First-principles data

Compound, System, Method, Remark, Result
perovskite superlattice with SrTiO3 and SrHfO3 layered parallel to the (001) plane, "2 and 2 cation planes in turn, stress-free, space group Pmc21, pseudocubic axes a ≤ b", DFT (LDA), not checked against measurements; omits the quantum motion that keeps real SrTiO3 non-polar, mean polar displacement Δ_Ti along a 0.116 Å; b component of the average Ti polar displacement 0.116 Å; average polar displacement of Ti along c 0.000 Å
gas-phase ion-pair formation e⁻ + Co(CO)2(NO)(thf) → Co(CO)(NO)(thf)⁻ (as loosely held pieces) + CO⁺ + e⁻, thf: tetrahydrofuran, PBE0-D3(BJ)//ωB97X-D3(BJ), not checked against measurements, minimum energy thermochemically required for the reaction at 0 K 14.32 eV